Simulation summary

- a free-standing (001) film of 6 cation layers cut from polar orthorhombic (Pca21) HfO2, polar axis c, with 2 NH3 taken up on each face per 26 Å² cell, faces named by its polarization as cut: r2SCAN on r2SCAN+rVV10 geometries (remark: not checked against measurements; the film left that phase as it relaxed, and what it became depends on the search; sensitive to the arrangement of H) vacuum-level shift on going from the negatively to the positively polarised face 0.01 eV
- isolated slab with 6 metal-atom layers built from bulk ferroelectric Pca21 ZrO2 in the (001) orientation, polar axis c, with 1 HCl taken up on each face per 27 Å² cell, faces named by its polarization as cut: HSE06 on r2SCAN+rVV10 geometries (remark: not checked against measurements; the film left that phase as it relaxed, and what it became depends on the search; sensitive to the arrangement of H) vacuum-level shift on going from the negatively to the positively polarised face -0.28 eV
- a free-standing (001) film of 2 cation layers cut from polar orthorhombic (Pca21) Hf0.5Zr0.5O2, polar axis c, Hf and Zr in alternate planes, with 2 H2O taken up on each face and 1 × (H⁺ taken off on the positive face and H⁺ added on the negative face) per 26 Å² cell: r2SCAN on r2SCAN+rVV10 geometries (remark: not checked against measurements; sensitive to the arrangement of H) vacuum-level shift on going from the negatively to the positively polarised face -0.18 eV